Simulation summary

compound	symmetry	method	result
C16H16Cl4N2O6U	P-1	r2SCAN+rVV10	average Bader volume per N atom 14.0 Å3; average Bader volume per H atom 4.7 Å3; average Bader volume per U atom 16.1 Å3; average Bader volume per C atom 10.2 Å3; average Bader volume per O atom 16.4 Å3; average Bader volume per Cl atom 33.4 Å3
full-Heusler LiIrGa₂	-	r²SCAN	average Bader volume per Li atom 3.1 Å3; average Bader volume per Ir atom 23.7 Å3; average Bader volume per Ga atom 14.0 Å3
Cs₃HSe₂O₈ phase III	-	r²SCAN	average Bader volume per Cs atom 35.4 Å3; average Bader volume per H atom 1.2 Å3; average Bader volume per Se atom 8.6 Å3; average Bader volume per O atom 18.2 Å3
C₁₄H₂₈CoN₂O₁₆P₄	P1̄	r2SCAN+rVV10	average Bader volume per N atom 12.6 Å3; average Bader volume per H atom 4.2 Å3; average Bader volume per Co atom 9.2 Å3; average Bader volume per C atom 10.8 Å3; average Bader volume per P atom 2.9 Å3; average Bader volume per O atom 16.8 Å3
La3Ru8B6	Fmmm	r²SCAN	average Bader volume per La atom 19.1 Å3; average Bader volume per Ru atom 16.0 Å3; average Bader volume per B atom 8.8 Å3
Ba₆SeS₃Br₂	C2/m	r2SCAN+rVV10	average Bader volume per Ba atom 29.0 Å3; average Bader volume per Se atom 42.9 Å3; average Bader volume per S atom 36.6 Å3; average Bader volume per Br atom 39.2 Å3
Rb2TeS	Pnma	r2SCAN+rVV10	average Bader volume per Rb atom 29.2 Å3; average Bader volume per Te atom 50.1 Å3; average Bader volume per S atom 33.7 Å3
V₃₂N₃	P2/m	r²SCAN	average Bader volume per V atom 12.9 Å3; average Bader volume per N atom 9.6 Å3